DFT results

Compound, Symmetry, System, Functional, Calculated minimum direct energy gap [eV]
Ge2SiSn, "Cm, #8", "ε_biax = +2% in the (001) plane, all other strains zero", PBE0, 1.168
MoSTe, "R3m, #160", (0001) plane strained biaxially by -1.5%, PBE0, 2.412